silicon, germanium–cobalt defect pair (Ge_Si–Co_i), charge +1, spin 1, about C2v symmetry, nucleus: Si with 4 Si at 2.36 to 2.39 Å and 1 Co at 2.75 Å, 2.75 Å from the atom with the most spin, mean of 4 alike by r²SCAN on HSE06 geometries => N↑ − N↓ in the atom's Voronoi cell -0.004 electrons